DFT results

With M05-2X, we obtain for the point defect Na_Li in LiNbO3-type LiUO3 (1 in 8) a theoretical gap between the highest occupied and lowest unoccupied levels of 7.909 eV, a M_tot per cell of 8 Bohr magnetons and a largest local spin magnetic moment μ_spin of 1.034 Bohr magnetons.
With PBEsol+DMFT, we obtain for intermetallic MoAl5 (space group #15) a largest screened d-shell local moment in the paramagnetic phase of 0.109 Bohr magnetons and a maximum short-time (τ = 0) d-shell moment of 1.726 Bohr magnetons.